r2SCAN+rVV10 run on rhombohedral Mo2CS2 in R-3m, no. 166 finished: volume per atom = 14.6 Å³/atom